First-principles data

| compound | case | functional | remark | log10 of the forward rate constant in s⁻¹ (200 °C) | log10 of the forward rate constant in s⁻¹ (300 °C) | log10 of the forward rate constant in s⁻¹ (400 °C) |
|---|---|---|---|---|---|---|
| dissociation of adsorbed (CH3)2NNH2 to adsorbed CH3N(CH2)NH2 and H on Ru(0001) with 2.5 preadsorbed acetylacetonate ligands per nm² | 1.59 nm² cell, acac: acetylacetonate | harmonic transition-state theory on r2SCAN+rVV10//rev-vdW-DF2 | the same calculation in rev-vdW-DF2 missed its lab check on clean surfaces' barriers; may be too fast, as any rise to the separated fragments isn't counted | 10.5 | 10.9 | 11.2 |